First-principles data

According to GLLB-SC, β-quartz O2Si (biaxially strained by +1.5% in the (10-10) plane) has a calculated band gap of 9.54 eV. Experimentally, unstrained O2Si (phase not stated) has a band gap of 9.0 eV (300 K).